Simulation summary

* Sr3AsIBr2 (No. 123): r2SCAN hole effective mass (harmonic mean over directions) 0.432 m0